Computed values

crystal  case  method  remark  nearest-neighbor H-Al distance (shortest) [Å]  normal expansion relative to the clean grain boundary [Å]
H at the Σ5 [001] symmetric tilt grain boundary with (210) boundary plane in fcc Al  interstitial, 5.61 solute atoms per nm²  r²SCAN  the solute changed the boundary's structure  1.80  0.25